First-principles data

B diffusion along the Σ13 (31-40)[0001] symmetric tilt grain boundary in hcp Ru; PBEsol (remark: the same calculation in r2SCAN missed its lab check); energy difference between substitutional B and the most stable state of B there 0.56 eV; energy of interstitial B above the most favourable B configuration there 0.00 eV
AlP (F-43m) with Zn on 1.56% of the Al sites (3.8×10²⁰ cm⁻³), periodic array of neutral dopants, at the undoped r2SCAN lattice, no spin-orbit coupling; r²SCAN (remark: not checked against measurements); hole Fermi energy Ev − EF of the undoped host at equal hole density in the rigid-band approximation 0.080 eV; DOS(EF) of the pristine host under equivalent rigid-band hole doping 6.9e+21 per eV per cm³
adsorbate-free Mo (110) facet, Cl atom (bonded to 3 Mo of the surface) of the adsorbed product of the step TaCl5 → TaCl4* + Cl*, at a coverage of 0.89/nm²; RPBE ΔSCF on r²SCAN+rVV10 geometries (remark: not checked against measurements; the product may have lower forms); ΔEB(Cl 2p3/2) + Φ(adsorbate-free surface), relative to the average over 5 Cl bonded to Ta in gaseous TaCl₅ -2.08 eV
CuAu-type In₀.₅Ga₀.₅As, Zn–Sn defect pair (Zn_Ga–Sn_In), atomically ordered alloy, global-minimum geometry for each charge state q; HSE06 (remark: not checked against measurements); hydrostatic strain-induced shift in formation energy for charge state q = 0 at ΔV/V = -1.5% 2 meV; hydrostatic strain-induced shift in formation energy for charge state q = 0 at ΔV/V = +1.5% -3 meV; change in defect formation energy at -2% biaxial strain in the (001) plane for charge state 0 31 meV; change in defect formation energy at +2% biaxial strain in the (001) plane for charge state 0 -33 meV; ΔE_form(-1% strain, uniaxial stress ∥ [100], tetragonal cell, q = 0) 8 meV; ΔE_form(+1% strain, uniaxial stress ∥ [100], tetragonal cell, q = 0) -8 meV
reaction Rh(EtCp)(chd)* → Rh(cyclo[C(CHCH3)CHCHCHCH])(chd)* + H* on Rh(211) precovered with 7.9 NH per nm², 1.78 nm² cell, chd: 1,3-cyclohexadiene; rev-vdW-DF2; C-H separation at the saddle point for the dissociating bond 1.60 Å; magnitude of the TS imaginary frequency with the slab atoms held fixed 784 cm-1; net Bader charge of the adsorbate at the transition state -0.07 e; zero-point vibrational energy correction to the forward reaction barrier -0.12 eV
ordered Hf₀.₅Zr₀.₅O₂ (space group Pc, monoclinic), Ta replacing Hf, total magnetization (μB): 2 for q = -1, 1 for q = -2; HSE06 + one-dimensional multiphonon theory (remark: one charge is never the lowest (negative U); from an extrapolated curve; such values missed their lab check badly, and real capture can be far faster); σn(T = 300 K) for direct multiphonon capture of an electron at a defect of charge -1 1.2e-22 cm²; σn(T = 450 K) for direct multiphonon capture of an electron at a defect of charge -1 3.1e-20 cm²; direct multiphonon rate coefficient for electron capture at room temperature into the defect with initial charge q = -1 1e-15 cm³/s; apparent activation energy for thermally activated electron capture, from σn(T) near 300 K, capture at charge -1 0.42 eV
HfSiO4 (space group I41/amd), Ni on Hf's site, charge -1, spin 3/2, about Cs symmetry, nucleus: Ni with 6 O at 1.99 to 2.13 Å, part of the defect and with the most spin; DD-PBE0 on HSE06 geometries; N↑ − N↓ in the atom's Voronoi cell 2.206 electrons
wurtzite aluminum nitride, Ca–C defect pair (Ca_Al–C_N), charge state +4, C1 symmetry; RPBE at r²SCAN's lattice; bond length r(C–N) in the defect centre 1.183 Å